Simulation summary

[transition-state theory with Eckart tunneling on CCSD(T)//ωB97X-D3(BJ)] gas-phase reaction CrO2Cl2 + N2H4 → CrO2(NH2NH)Cl + HCl (remark: the same calculation in ωB97M-V missed its lab check on rates; its basis overbinds saddles with such heavy atoms, so the barrier is probably too low): log10 of the rate constant in cm³ molecule⁻¹ s⁻¹ (100 °C, high-pressure limit) = -17.1, log10 of the rate constant in cm³ molecule⁻¹ s⁻¹ (200 °C, high-pressure limit) = -16.6, log10 of the rate constant in cm³ molecule⁻¹ s⁻¹ (300 °C, high-pressure limit) = -16.3, log10 of the rate constant in cm³ molecule⁻¹ s⁻¹ (400 °C, high-pressure limit) = -16.1
[transition-state theory with Eckart tunneling on r²SCAN-D4//ωB97X-D3(BJ)] homogeneous gas reaction in which Ti(CH3)I3 and Al(CH3)3 swap ligands to yield Ti(CH3)2I2 and Al(CH3)2I (remark: not checked against measurements; a lower saddle may exist; overstated, as the saddle lies below the reactants): log10 of the rate constant in cm³ molecule⁻¹ s⁻¹ (100 °C, high-pressure limit) = -15.1, log10 of the rate constant in cm³ molecule⁻¹ s⁻¹ (200 °C, high-pressure limit) = -15.1, log10 of the rate constant in cm³ molecule⁻¹ s⁻¹ (300 °C, high-pressure limit) = -15.1, log10 of the rate constant in cm³ molecule⁻¹ s⁻¹ (400 °C, high-pressure limit) = -15.0
[transition-state theory with Eckart tunneling on PW6B95-D3(BJ)//ωB97X-D3(BJ)] gas-phase reaction RuOF4 + CH3CH(CH3)OH → RuO(CH3CH(CH3)O)F3 + HF (remark: the same calculation in ωB97M-V missed its lab check on rates; overstated, as the saddle lies below the reactants): log10 of the rate constant in cm³ molecule⁻¹ s⁻¹ (100 °C, high-pressure limit) = -13.9, log10 of the rate constant in cm³ molecule⁻¹ s⁻¹ (200 °C, high-pressure limit) = -14.2, log10 of the rate constant in cm³ molecule⁻¹ s⁻¹ (300 °C, high-pressure limit) = -14.4, log10 of the rate constant in cm³ molecule⁻¹ s⁻¹ (400 °C, high-pressure limit) = -14.5
[transition-state theory with Eckart tunneling on PW6B95-D3(BJ)//ωB97X-D3(BJ)] the gas-phase protolysis Hf(N(CH3)2)3Cp + CH3OH → Hf(N(CH3)2)2(CH3O)Cp + HN(CH3)2 (remark: the same calculation in ωB97M-V missed its lab check on rates; a lower saddle may exist; overstated, as the saddle lies below the reactants): log10 of the rate constant in cm³ molecule⁻¹ s⁻¹ (100 °C, high-pressure limit) = -13.7, log10 of the rate constant in cm³ molecule⁻¹ s⁻¹ (200 °C, high-pressure limit) = -14.1, log10 of the rate constant in cm³ molecule⁻¹ s⁻¹ (300 °C, high-pressure limit) = -14.3, log10 of the rate constant in cm³ molecule⁻¹ s⁻¹ (400 °C, high-pressure limit) = -14.4
[transition-state theory with Eckart tunneling on PBE0-D3(BJ)//ωB97X-D3(BJ)] gas-phase reaction Hf(CH3O)2(OH)2 + H2O → Hf(CH3O)(OH)3 + CH3OH (remark: the same calculation in ωB97M-V missed its lab check on rates; overstated, as the saddle lies below the reactants): log10 of the rate constant in cm³ molecule⁻¹ s⁻¹ (100 °C, high-pressure limit) = -12.7, log10 of the rate constant in cm³ molecule⁻¹ s⁻¹ (200 °C, high-pressure limit) = -13.0, log10 of the rate constant in cm³ molecule⁻¹ s⁻¹ (300 °C, high-pressure limit) = -13.2, log10 of the rate constant in cm³ molecule⁻¹ s⁻¹ (400 °C, high-pressure limit) = -13.3
[transition-state theory with Eckart tunneling on ωB97M-V//ωB97X-D3(BJ)] gas-phase reaction WOCl4 + HBr → WOBrCl3 + HCl (remark: this method missed its lab check on rates): log10 of the rate constant in cm³ molecule⁻¹ s⁻¹ (100 °C, high-pressure limit) = -19.8, log10 of the rate constant in cm³ molecule⁻¹ s⁻¹ (200 °C, high-pressure limit) = -18.4, log10 of the rate constant in cm³ molecule⁻¹ s⁻¹ (300 °C, high-pressure limit) = -17.5, log10 of the rate constant in cm³ molecule⁻¹ s⁻¹ (400 °C, high-pressure limit) = -16.8
[transition-state theory with Eckart tunneling on r²SCAN-D4//ωB97X-D3(BJ)] the gas-phase oxidative addition Rh(Me-amd)(CO) + H2S → RhH(Me-amd)(SH)(CO), Me-amd: N,N'-dimethylacetamidinate (remark: the same calculation in ωB97M-V missed its lab check on rates; in ωB97M-V at 300 °C it's limited by collisions, so only an upper bound; overstated, as the saddle lies below the reactants; may be far slower at low pressure): log10 of the rate constant in cm³ molecule⁻¹ s⁻¹ (100 °C, high-pressure limit) = -9.4, log10 of the rate constant in cm³ molecule⁻¹ s⁻¹ (200 °C, high-pressure limit) = -9.3, log10 of the rate constant in cm³ molecule⁻¹ s⁻¹ (300 °C, high-pressure limit) = -9.3, log10 of the rate constant in cm³ molecule⁻¹ s⁻¹ (400 °C, high-pressure limit) = -9.3
[transition-state theory with Eckart tunneling on ωB97M-V//ωB97X-D3(BJ)] gas-phase reaction Pt(CH3)2(CO)2 + HI → Pt(CH3)I(CO)2 + CH4 (remark: this method missed its lab check on rates): log10 of the rate constant in cm³ molecule⁻¹ s⁻¹ (100 °C, high-pressure limit) = -22.8, log10 of the rate constant in cm³ molecule⁻¹ s⁻¹ (200 °C, high-pressure limit) = -20.9, log10 of the rate constant in cm³ molecule⁻¹ s⁻¹ (300 °C, high-pressure limit) = -19.6, log10 of the rate constant in cm³ molecule⁻¹ s⁻¹ (400 °C, high-pressure limit) = -18.7
[transition-state theory with Eckart tunneling on r²SCAN-D4//ωB97X-D3(BJ)] gas-phase reaction InCl3 + HBr → InBrCl2 + HCl (remark: the same calculation in ωB97M-V missed its lab check on rates; overstated, as the saddle lies below the reactants): log10 of the rate constant in cm³ molecule⁻¹ s⁻¹ (100 °C, high-pressure limit) = -9.6, log10 of the rate constant in cm³ molecule⁻¹ s⁻¹ (200 °C, high-pressure limit) = -9.8, log10 of the rate constant in cm³ molecule⁻¹ s⁻¹ (300 °C, high-pressure limit) = -10.1, log10 of the rate constant in cm³ molecule⁻¹ s⁻¹ (400 °C, high-pressure limit) = -10.4
[transition-state theory with Eckart tunneling on ωB97M-V//ωB97X-D3(BJ)] homogeneous gas reaction in which SnH3Cl and BH3 swap ligands to yield SnH4 and BH2Cl (remark: not checked against measurements; overstated, as the saddle lies below the reactants): log10 of the rate constant in cm³ molecule⁻¹ s⁻¹ (100 °C, high-pressure limit) = -14.0, log10 of the rate constant in cm³ molecule⁻¹ s⁻¹ (200 °C, high-pressure limit) = -13.7, log10 of the rate constant in cm³ molecule⁻¹ s⁻¹ (300 °C, high-pressure limit) = -13.5, log10 of the rate constant in cm³ molecule⁻¹ s⁻¹ (400 °C, high-pressure limit) = -13.3
[transition-state theory with Eckart tunneling on r²SCAN-D4//ωB97X-D3(BJ)] the gas-phase protolysis Rh(CH2CHCH2)3 + CH3SH → Rh(CH2CHCH2)2(CH3S) + CH3CHCH2 (remark: the same calculation in ωB97M-V missed its lab check on rates): log10 of the rate constant in cm³ molecule⁻¹ s⁻¹ (100 °C, high-pressure limit) = -15.5, log10 of the rate constant in cm³ molecule⁻¹ s⁻¹ (200 °C, high-pressure limit) = -15.4, log10 of the rate constant in cm³ molecule⁻¹ s⁻¹ (300 °C, high-pressure limit) = -15.4, log10 of the rate constant in cm³ molecule⁻¹ s⁻¹ (400 °C, high-pressure limit) = -15.3
[transition-state theory with Eckart tunneling on PW6B95-D3(BJ)//ωB97X-D3(BJ) (ωB97X-V for some structures)] the gas-phase ligand exchange WHCl4 + SiH4 → WH2Cl3 + SiH3Cl (remark: not checked against measurements; strong spin-orbit coupling is left out): log10 of the rate constant in cm³ molecule⁻¹ s⁻¹ (100 °C, high-pressure limit) = -19.4, log10 of the rate constant in cm³ molecule⁻¹ s⁻¹ (200 °C, high-pressure limit) = -18.2, log10 of the rate constant in cm³ molecule⁻¹ s⁻¹ (300 °C, high-pressure limit) = -17.4, log10 of the rate constant in cm³ molecule⁻¹ s⁻¹ (400 °C, high-pressure limit) = -16.8